First-principles data

r2SCAN predicts that LaRuIrSi2 [I-4m2, #119] has an electrons per atom (filled shells, La 5d) of 2.2, a band centre from the Fermi level (filled shells, La 5d) of -3.02 eV, an electrons per atom (filled shells, La 4f) of 0.2, a band centre from the Fermi level (filled shells, La 4f) of -2.27 eV, an electrons per atom (filled shells, Ru 4d) of 7.5 and a band centre from the Fermi level (filled shells, Ru 4d) of -2.65 eV.
r2SCAN gives ZnSnO2 [C2/m] an electrons per atom (filled shells, Zn 3d) of 9.9, a band centre from the valence band top (filled shells, Zn 3d) of -5.60 eV, an electrons per atom (filled shells, Sn 5s) of 1.5, a band centre from the valence band top (filled shells, Sn 5s) of -4.63 eV, an electrons per atom (filled shells, Sn 5p) of 1.3 and a band centre from the valence band top (filled shells, Sn 5p) of -3.36 eV.
r2SCAN gives Fe2PdPt8 [C2/m, #12] an electrons per atom (filled shells, Fe 3d) of 6.4, a band centre from the Fermi level (filled shells, Fe 3d) of -3.96 eV, an electrons per atom (filled shells, Pd 4d) of 9.3, a band centre from the Fermi level (filled shells, Pd 4d) of -2.81 eV, an electrons per atom (filled shells, Pt 5d) of 9.0 and a band centre from the Fermi level (filled shells, Pt 5d) of -3.45 eV.
r2SCAN gives Ra3TcO6 [C2/m, #12] an electrons per atom (filled shells, Tc 4d) of 4.4, a band centre from the valence band top (filled shells, Tc 4d) of -5.27 eV, an electrons per atom (filled shells, O 2p) of 5.1 and a band centre from the valence band top (filled shells, O 2p) of -3.18 eV.